Computed values

[DFT-r2SCAN] a-InGaZnO4 obtained at a quenching rate of 270 K ps⁻¹, O atom (bonded to 2 In and 1 Ga; 1.64 Å from the defect) at interstitial H (charge -1; as a hydroxyl; nearest metals Ga at 2.5 Å, Ga at 2.6 Å, Zn at 2.6 Å, In at 2.7 Å and Ga at 2.8 Å) (remark: such values missed their lab check; a learned potential made the glass; it may ionize in a larger cell; metals trap two of the electrons, and in HSE06 such forms are almost never as stable as charge +1; includes a lasting rearrangement of the glass): quadrupole coupling C_Q of ¹⁷O = -3.45 MHz, field-gradient asymmetry η = 0.72